Formula; Symmetry; Method; Bulk modulus [GPa]
TiFe3Tl2; P4/mmm; PET-OMat-S (machine-learned potential); 69